Simulation summary

| compound | case | functional | remark | ΔVL on adsorption with respect to the adsorbate-free substrate [eV] |
|---|---|---|---|---|
| hydroxylated monoclinic HfO2(-111), with 2.3 terminal OH and 2.3 bridging OH per nm² | intact adsorbed EtOH, coverage 0.76 per nm² | r2SCAN on r2SCAN+rVV10 geometries | - | -0.40 |
| bare α-Al2O3(0001) | intact adsorbed GaEt3, coverage 0.73 per nm² | r2SCAN on r2SCAN+rVV10 geometries | at best metastable, as a reacted form is lower | -0.45 |
| amorphous SiO2 with 4.1 OH groups/nm² | intact adsorbed acetylacetone (enol), coverage 0.69 per nm² | r2SCAN on r2SCAN+rVV10 geometries | one small patch, and a learned potential made the glass; the surface is metastable, as it has a lower form | -0.13 |